DFT results

Compound	Space group	System	Theory	Remark	¹⁷⁷Hf Fermi contact hyperfine interaction [MHz]	¹⁷⁷Hf dipolar HFC A_dip (A∥ = A_iso + 2A_dip) [MHz]
HfO2	Pca21	Ti on Hf's site, charge +2, spin 1, about C1 symmetry, nucleus: Hf with 7 O at 2.10 to 2.22 Å, 3.26 Å from the atom with the most spin	PBEsol on HSE06 geometries	hardly checked against measurements for such a metal; a lower, rearranged state exists; the electron may be partly the host's own; the isotropic part lacks core polarization	-6.01	-0.26